DFT results

[PBEsol on r2SCAN geometries] tungsten in place of an titanium atom in amorphous Ru50Ti50, mean across local environments, one per site (remark: not checked against measurements; a learned potential made the glass; only 1 site gave a value): ΔE_sub, reference: bulk W, bulk Ti = 1.04 eV